First-principles data

1. In3AlP2As2 [Fmm2], Amm2 order with 50% unlike pairs: DFT-PBEsol energy relative to the Pmm2 order -5.415 meV/atom
2. InGaAsSb [Pm]: SCAN (remark: doubtful: it includes the strain energy of another functional's geometry) energy relative to the Pmm2 order 2.968 meV/atom
3. BST50 (BaSrTi$_{2}$O$_{6}$) [I4mm]: DFT-PBE energy relative to the Pmm2 order 6.578 meV/atom
4. Pb$_{2}$ZrSnO$_{6}$ [Amm2]: DFT-PBE energy relative to the Pmm2 order -8.630 meV/atom
5. Ga$_{3}$AlP$_{2}$Sb$_{2}$ [I2$_{1}$2$_{1}$2$_{1}$]: DFT-PBE energy relative to the Pmm2 order 0.078 meV/atom
6. ordered GaP$_{0.25}$As$_{0.75}$ [Amm2]: DFT-PBE energy relative to the Pmm2 order 2.111 meV/atom
7. ordered Ga$_{0.75}$Al$_{0.25}$Sb [Fmm2]: DFT (LDA) energy relative to the Pmm2 order 0.404 meV/atom
8. ScBa$_{2}$TaO$_{6}$ [P4/mmm], P4/mmm site ordering, fraction of unlike pairs = 67%: DFT (LDA) (remark: doubtful: it includes the strain energy of another functional's geometry) energy relative to the Pmm2 order -35.77 meV/atom